Computed values

Crystal	Symmetry	System	Functional	Remark	Total magnetic moment per cell [μ_B]	Largest on-site spin moment [μ_B]
CaZnF4	C2/c	neutral Cu at an interstitial site, 24-atom cell	PBEsol	doubtful: it relaxed to a cell whose proportions differ from the given one's by over 8%	0.625	0.066